Computed values

We ran PBEsol on rescaled r2SCAN geometries on a free-standing 1.23 nm thick (11-20) film of Cu2Al3 [P-3m1] (6 atomic layers) (remark: not checked against measurements) and found that its excess energy over the bulk crystal (0 K) is 0.162 eV/atom and its excess energy per nominal surface area (0 K) is 1.10 J/m².